Simulation summary

Ba<sub>2</sub>ZrPbO<sub>6</sub> in #123 by DFT-PBEsol -> volume 15.1 Å³ per atom